Computed values

r²SCAN gives ordered FeGa₀.₅Al₀.₅ (I4/mmm) (remark: elastically unstable) a crystallographic density D_x of 6.73 g/cc. r²SCAN predicts that Zr₅Ni₂Pt (I4/mcm) has an ε_2^inter(0.5 eV) of 100, an ε_2^inter(0.75 eV) of 65, an ε_2^inter(1 eV) of 56, an ε_2^inter(1.25 eV) of 41, an ε_2^inter(1.5 eV) of 30 and an ε_2^inter(2 eV) of 21. r²SCAN gives PdPt₉Sb₂ (P4/mmm) a bulk modulus K of 211 GPa. r²SCAN gives CaTiIrO₆ (P-31c) an electric field gradient V_zz at Ca of -1.20 ×10²¹ V/m², a quadrupole asymmetry parameter for calcium of 0.12, a magnitude of the Ca quadrupole coupling constant of 1.18 MHz, a highest zero-field quadrupole resonance frequency of the Ca nuclei of 0.253 MHz, an electric field gradient V_zz at Ti of 1.28 ×10²¹ V/m² and a quadrupole asymmetry parameter for titanium of 0.05.